{"compound": "CdCl2-type NiCl2", "system": "isolated sheet, N = 3 layers", "method": "DFT (r2SCAN)", "electron affinity χ [eV]": 4.96}
{"compound": "Ga2S2Te", "space_group": "#109", "system": "(100) slab, film thickness 14.5 Å", "method": "DFT-PBE", "mean nearest-neighbor separation [Å]": 2.383, "slab thickness between the outermost nuclei [Å]": 14.70, "shortest nearest-neighbor distance [Å]": 2.272}
{"compound": "Ti3O5", "system": "(001)-oriented film, thickness ~10 Å, W replacing the outermost Ti atoms", "method": "hybrid DFT (HSE06)", "computed energy band gap [eV]": 0.00}
{"compound": "rhombohedral Bi2Se3", "system": "isolated sheet, 1L", "method": "RPBE", "electron affinity χ [eV]": 4.84}